Calculated properties

| formula | symmetry | system | functional | remark | result |
|---|---|---|---|---|---|
| In-Ga-Zn oxide (amorphous, 2:3:1 metal atomic ratio) | - | O atom (bonded to 1 In and 2 Ga at 1.86 to 2.12 Å), no defects, quench #6 | r²SCAN with semicore states | such values missed their lab check; a learned potential made the glass | ¹⁷O quadrupolar coupling constant C_Q 3.19 MHz |
| (0001) surface of β-Si₃N₄ covered with 6.0 F/nm² and 6.0 NH/nm² | - | ligand transfer F* + Si(CH3)3(NMe2) → NMe2* + SiF(CH3)3, which hands NMe2 to a top Si atom (originally bonded to 3 N and 1 F), in-plane supercell area: 1.50 nm2 | ωB97M-V//r²SCAN+rVV10 with a CCSD(T) cluster correction | r2SCAN+rVV10 missed its lab check on barriers | intrinsic barrier from the adsorbed state 2.20 eV; transition-state energy relative to the separated reactants 1.64 eV; backward barrier from the adsorbed product state 2.36 eV; max_(i<j) (Ej − Ei) along the reaction path, including desorption 2.20 eV |
| amorphous In-Zn oxide (In:Zn = 1:2) | - | Zn atom (bonded to 4 O; 3.07 Å from the defect) at an O vacancy with one H 2.5 Å away (charge -1; as H on metal; the missing O was bonded to 1 In and 3 Zn; the metals nearest to the vacant site are In at 1.6 Å, Zn at 1.8 Å, Zn at 1.8 Å, Zn at 2.1 Å and In at 3.4 Å) | HSE06 on r²SCAN geometries | such values missed their lab check; a learned potential made the glass; it may ionize in a larger cell; metals trap two of the electrons, and in HSE06 such forms are almost never as stable as charge +1 | ⁶⁷Zn C_Q 15.3 MHz |
| aqueous oxidation of the Si-Sb bond of SiH2(OH)-SbH2 (a cluster model of antimony-doped silicon) by ClO⁻ | - | 3 further explicit waters, etchant at 1 mol/L, a second alternative to the lowest path found, multistep oxidation | LC-ωPBE-D3(BJ)/SMD//B3LYP-D4 | this method missed its lab check; only the oxidant's O transfer was searched, and its Cl transfer may be much faster | free energy of activation ΔG_act (25 °C, max. rise from reactants or any prior minimum) 40.6 kJ/mol |
| a bilayer of α-In2Se3-type In2S3 (fourfold side down) on α-In2Se3-type In2S3 (fourfold side up) sliding from AcBbA BcCaB to AcBbA CaAbC stacking | - | under a vertical pressure of 1 GPa, sites lettered from the bottom, anions in capitals | optB86b-vdW | not checked against measurements; a layer's own planes slip at some shifts, so it may keep its form only by symmetry | cell parameter a (kept at the isolated-layer value) 3.882 angstrom; shift in the vacuum electrostatic potential step, Δ(V_above − V_below) -26.1 mV; switchable 2D polarization (half the absolute change in out-of-plane dipole moment per unit area) 0.116 pC/m; peak interlayer shear stress τ_max 556 MPa |
| the gas-phase protolysis Al(CH3)3 + CH3SH → Al(CH3S)(CH3)2 + CH4 | - | - | CCSD(T)//ωB97X-D3(BJ) | the same calculation in ωB97M-V missed its lab check on activation energies | enthalpy barrier at 298 K with respect to the free reactants on the singlet potential energy surface 17.5 kJ/mol |
| amorphous WO3 | - | reaction W-O + H2O → W-OH + H-O of one molecule with one W-O bond, at one 1.69 Å bond picked as typical, with the attacked W bonded to 5 O, and the leaving O to 1 W | r²SCAN on r²SCAN+rVV10 geometries | not checked against measurements; a learned potential made the glass; its cells are open ones, with large voids; the search is unsure in glasses with a metal | energy of the pre-reaction complex relative to the gas-phase molecule and the bare glass -0.50 eV |
| rutile-type TiO₂ with 2 Ga and 1 W substituted on the Ti sublattice per 16-formula-unit cell | - | energetically lowest arrangement found, zero-stress geometry, Fmm2, a_rutile ≤ b_rutile (ideal rutile cell) | PBEsol on r²SCAN+rVV10 geometries | not checked against measurements | site-averaged aa component of the Ti Born effective charge tensor 5.98 e; mean Born charge of titanium in the b direction 5.98 e; Born effective charge along c averaged over all Ti ions 7.43 e; site-averaged aa component of the Ga Born effective charge tensor 3.99 e; mean Born charge of gallium in the b direction 3.99 e; Born effective charge along c averaged over all Ga ions 3.93 e |
| gas-phase reaction of IrCl₃ with H₂O giving the oxidative-addition product IrH(OH)Cl₃ | - | - | ωB97M-V//ωB97X-D3(BJ) | this method missed its lab check on transition metals' reaction enthalpies; strong spin-orbit coupling is left out | enthalpy of reaction at 298 K 10.3 kJ/mol; ΔGr at 1 bar and 100 °C 66.1 kJ/mol; ΔGr at 1 bar and 200 °C 80.7 kJ/mol; ΔGr at 1 bar and 300 °C 95.0 kJ/mol; ΔGr at 1 bar and 400 °C 109.0 kJ/mol |
| amorphous ternary oxide containing gallium and zinc in a mole ratio of 2 to 1 | - | Ga atom (bonded to 5 O; 3.61 Å from the defect) at an O vacancy (charge 0; the missing O was bonded to 3 Ga; nearest metals Ga at 1.4 Å, Ga at 1.5 Å, Ga at 2.8 Å, Ga at 3.4 Å and Ga at 3.6 Å) | r2SCAN | such values missed their lab check; a learned potential made the glass; includes a lasting rearrangement of the glass | ⁷¹Ga NMR quadrupolar coupling parameter C_Q -15.3 MHz; quadrupolar asymmetry 0.73 |
| Ga-substituted Pbca Hf₀.₅Zr₀.₅O₂ (antipolar orthorhombic), Ga/(all cations) = 12.5%, compensating O vacancy site fraction = 3.12% | - | epitaxial constraint: polar phase (111), biaxial strain 0%, orientation of lowest energy for this phase, 1 SQS, Hf₁₄Zr₁₄Ga₄O₆₂ | r2SCAN | not checked against measurements | relative energy (polar Pca2_1 film = 0) 28.6 meV per formula unit |
| (101)-oriented α-cristobalite SiO₂ with a single-silanol surface concentration of 4.9 × 10¹⁴ cm⁻² | - | N atom (in a molecule with no bond to the surface; bonded to 2 H and Si; accepting an H bond from O, donating an H bond to O) of intact adsorbed SiMe3(NH2), coverage = 0.61/nm2 | HSE06 ΔSCF on r²SCAN+rVV10 geometries | its lab check passed, but had no case like this | BE(N 1s) relative to E_vac of the surface prior to adsorption (single-line experimental calibration) 404.35 eV |
| non-crystalline InGaZnO₄ carrying 6.9 OH per nm² of surface | - | surface O atom (bonded to Zn and Ga, and to Ta of the adsorbate; 0.6 Å below the adsorbate-free surface's top heavy atom) beside the adsorbed product of the step O-Ta(NMe2)4* + H2O → O-Ta(NMe2)3(OH)* + HNMe2 (earlier: Ta(NMe2)5 binds at O-H and loses NMe2 as HNMe2), coverage = 0.86/nm2 | r²SCAN ΔSCF on r²SCAN+rVV10 geometries | its lab check passed, but had no case like this; one small patch, and a learned potential made the glass; the surface is metastable, as it has a lower form; the product may have lower forms | BE(O 1s) relative to E_vac of the surface prior to adsorption (single-line experimental calibration) 534.85 eV; O 1s binding energy shift relative to the substrate peak 0.31 eV; initial-state contribution to the substrate-referenced oxygen 1s binding-energy shift 0.02 eV; ΔBE_final(O 1s) vs. substrate peak 0.29 eV |
| ordered Ga₀.₂₅Al₀.₇₅P | No. 215 | Mn in an interstitial position (Mnᵢ), atomically ordered alloy | r²SCAN with HSE06 band edges | a lower state may be missing | E_ZPL (hole capture, initial charge +1) 1.34 eV; reorganisation energy λ for hole capture by a centre of charge +1 0.15 eV; average vibrational quantum for hole capture by a center of charge +1 41 meV; lower bound on the Huang–Rhys factor S for hole capture in charge state +1 3.6; classical barrier ΔEb for non-radiative hole capture in the +1 charge state 2.42 eV; emission FWHM at room temperature for hole capture in charge state +1 0.22 eV |
| Ti(CH3NCH2)(N(CH3)2)2Cp adsorbed on Si/Ti-terminated C54-TiSi2(131) (axes a < b < c) | - | - | rev-vdW-DF2 | a bond is so stretched that an adsorbate may be little more than its pieces | longest intra-adsorbate C-N bond length 1.48 angstrom; length of the longest C-C bond within the adsorbed species 1.43 angstrom |
| C-type Y₂O₃ | - | Al–Al defect pair (Al(Y)–Al(Y)), charge -1, spin 1/2, on the Y site with 6 O at a mean 2.28 Å and the Y site with 6 O at a mean 2.28 Å, about C1 symmetry, nucleus: Y with 6 O at 2.27 to 2.35 Å, 3.8 Å from the atom with the most spin | r²SCAN on HSE06 geometries | hardly checked against measurements for such a metal; the orbital term is left out, and may be large; the isotropic part lacks core polarization | isotropic hyperfine constant a of yttrium-89 -19.5 MHz; Y-89 axial HFCC b (A∥ = a_iso + 2b) -1.07 MHz |